Simulation summary

* MnHfSi in P63/mmc: DFT (PBE) (remark: doubtful) electronic density of states near the Fermi level (within about 0.2 eV) 1.011 states/eV per atom
* MnCu2In in Fm-3m, no. 225: DFT-LDA electronic density of states near the Fermi level (within about 0.2 eV) 0.324 states/eV per atom, Fermi-surface average of v_F 7.900 10⁵ m/s, electron spin polarization in an energy window around E_F -8.21 %, highest spin moment of any atom 3.819 μ_B
* VAl2Ge in P4/mmm, no. 123: DFT-LDA electronic density of states near the Fermi level (within about 0.2 eV) 0.774 states/eV per atom, Fermi-surface average of v_F 3.264 10⁵ m/s, electron spin polarization in an energy window around E_F 16.00 %, highest spin moment of any atom 0.863 μ_B
* Zr2Fe in I4/mcm, no. 140, +0.5% uniaxial strain along [100]: r2SCAN meta-GGA electronic density of states near the Fermi level (within about 0.2 eV) 0.875 states/eV per atom, E_strained − E_unstrained 0.115 meV atom⁻¹, uniaxial stress (tension positive) 0.363 GPa